Crystal; Space group; System; Method; γ_surf [J/m^2]
scandium aluminate(010) surface; P2_1/m; 6.5 Å thick film; r2SCAN meta-GGA; 1.6